First-principles data

Mn at a Σ17(530)[001] STGB of bcc Mo (substituting for Mo 0.5 Å from the boundary plane, one solute atom per 0.87 nm²) was studied in r²SCAN (remark: this method missed its lab check), where its segregation energy relative to a substitutional site in bulk Mo (negative = favorable segregation) equals -0.41 eV.